HISS gives a (001)-cut slab of Ag1 Ru5 Y6 (slab thickness ca. 7 Å, Miller indices {110} in the underlying cubic lattice, Rh substitution at the outermost Ru positions) a work function of 3.44 eV.
MN12-SX gives monoclinic Na2 O3 Pd1 [C2/m] a calculated widest gap near the Fermi level of 3.337 eV and a calculated gap between filled and empty levels of 3.337 eV.
DFT (LDA) gives tetragonal Cr1 Ru2 V1 [P4/mmm] (remark: doubtful: it includes the strain energy of another functional's geometry) an energy of mixing from VRu and CrRu in the Pm-3m structure of -13.20 meV/atom.
BLYP gives Cl substituting for Se (Cl_Se) (site 4 of 10) in triclinic Nb3 Se5 [P1] (sublattice concentration 1/30) (remark: doubtful: it includes the strain energy of another functional's geometry) a substitution energy of 0.38 eV.
HSE12s gives La substituting for Ta (La_Ta) (6-fold site) in epsilon-tantalum nitride [P6̄2m] (sublattice concentration 1/18) a density of states within about 0.4 eV of the Fermi level of 0.109 states/eV per atom.
EAM (force field) gives cubic Al1 Cu1 Pt1 Zr1 [F4̄3m] a volume of 16.8 Å³ per atom.
hybrid DFT (HSE06) gives the (010) surface of Ba4Bi2S [C2/m] (9.6 Å film) a calculated band gap of 0.45 eV.
DFT-PBEsol predicts that tetragonal Ca1 Pd4 Sb3 Sr2 [P4̄m2] has a density of states within about 0.4 eV of the Fermi level of 0.448 states/eV per atom.
SOGGA gives the (101̄0) face of kotulskite (palladium monotelluride) (7.2 Å thick film) a work function of 4.63 eV.
DFT-PBEsol gives a monoclinic Al1 Ga1 N4 Sc2(010) slab [C2/m] (4.6 Å thick film) a calculated smallest direct gap of 0.711 eV.
EAM (force field) predicts that a tetragonal Ag5 Pt4(100) slab [I4/mmm] (8.5 Å thick film) has a surface energy of 1.39 J/m².
vdW-DF-cx gives Sb substituting for Se (Sb_Se) (site 1 of 3) in orthorhombic Ag3 P1 Se4 [Pmn2₁] (sublattice concentration 1/16) a net spin moment of the cell of 0.997 μB and a largest spin moment on one atom of 0.446 μB.
DFT (r2SCAN) predicts that tetragonal Pd14 Sc1 Zn1 [P4/mmm] has a density of states within about 0.4 eV of the Fermi level of 1.015 states/eV per atom.
DFT (LDA) predicts that S substituting for N (S_N) in orthorhombic C1 N1 Nb2 [Cmc2₁] (sublattice concentration 1/8) has a density of states within about 0.4 eV of the Fermi level of 0.502 states/eV per atom.
hybrid DFT (HSE06) predicts that a tetragonal Ba5 Mg1 Sr4(101) slab [P4/mmm] (17.2 Å thick film) (remark: doubtful: it includes the strain energy of another functional's geometry) has a surface energy of 0.41 J/m².
DFT (LDA) predicts that Ga substituting for Si (Ga_Si) in wurtz-stannite Cu₂MnSiSe₄ (sublattice concentration 1/4) has a net spin moment of the cell of 19 μB and a largest spin moment on one atom of 4.286 μB.
DFT (r2SCAN) gives a tetragonal Co1 Cu1 Sn4(101) slab [P4/mmm] (3.6 Å thick film) (remark: doubtful: the cells may be in different spin or electronic states, so their differences needn't come from the stated change) a surface energy of 0.63 J/m².
rev-vdW-DF2 predicts that neutral antisite Bi on the P sublattice (Bi_P) in triclinic Ba5 Bi2 P1 [P1̄] (32-atom host supercell) has a density of states within about 0.4 eV of the Fermi level of 0.574 states/eV per atom.
hybrid DFT (HSE06) predicts that As substituting for Cu (As_Cu) in wurtzite-stannite copper zinc silicon selenide (sublattice concentration 1/8) has a calculated widest gap near the Fermi level of 1.446 eV and a calculated gap between filled and empty levels of 1.446 eV. In the lab, undoped Cu2ZnSiSe4 (orthorhombic, wurtzite-derived, Pmn21) shows a band gap of 2.2 eV.
DFT (r2SCAN) gives a neutral missing Se atom (V_Se) (site 1 of 3) in monoclinic Hf1 Se3 Te1 Ti1 [Pm] (pure-element reservoirs, 24-atom supercell) (remark: doubtful: it includes the strain energy of another functional's geometry) a formation energy of 2.97 eV.
r²SCAN+SOC gives the (001) surface of RhPtPd4 [C2/m] (12.6 Å film) (remark: doubtful: it includes the strain energy of another functional's geometry) a surface energy of 2.19 J/m².
DFT-PBEsol gives substitutional Ag (Ag_Ge) in diamond-cubic germanium [Fd3̄m] (sublattice concentration 1/32) a density of states within about 0.4 eV of the Fermi level of 0.190 states/eV per atom.
r²SCAN+D4 gives trigonal As4 Ca1 Mg5 [P3̄m1] an electron effective mass of 0.38 electron masses.
HISS predicts that Hf2TaNbCr2N6 [C2] has a density of states within about 0.4 eV of the Fermi level of 0.155 states/eV per atom, a spin polarisation near the Fermi level of 51.54 % and a largest spin moment on one atom of 3.239 μB.
DFT (r2SCAN) predicts that neutral antisite Cu on the In sublattice (Cu_In) in cubic Cu4 In1 Sb1 [F4̄3m] (24-atom host supercell) has a mean outward shift of the defect site's first shell of neighbours of -0.082 Å and a largest shift of a host atom of 0.333 Å.
DFT-PBEsol predicts that Sr2Au3Zn4Sn [P-4m2] has a bulk modulus of 69 GPa.
DFT (r2SCAN) gives a rhombohedral In1 La1 Ni2(112̄0) slab [R3̄m] (8.8 Å thick film) a density of states within about 0.2 eV of the Fermi level of 0.712 states/eV per atom.
DFT-PBEsol gives a tetragonal Al1 La5 Mg4(110) slab [P4/mmm] (5.5 Å thick film) a work function of 2.99 eV.
EAM (force field) gives tetragonal Au1 Pd2 Zr1 [I4/mmm] a shear modulus (Hill average) of 24.47 GPa, a Young's modulus (Hill average) of 69.74 GPa, an elastic constant C11 of 165.4 GPa, an elastic constant C12 of 149.6 GPa, an elastic constant C13 of 149.6 GPa and an elastic constant C33 of 171.2 GPa.
SCAN+rVV10 gives cubic triniobium tin a density of states within about 0.4 eV of the Fermi level of 1.087 states/eV per atom.
TM gives a monoclinic In2 S2 Se1(001) slab [C2/c] (6.0 Å thick film) an electron affinity of 4.50 eV.
hybrid DFT (HSE06) predicts that Au substituting for Ir (Au_Ir) (14-fold site) in tetragonal Ir5 P2 Sc2 [P4/mmm] (sublattice concentration 1/20) has a density of states within about 0.4 eV of the Fermi level of 0.201 states/eV per atom.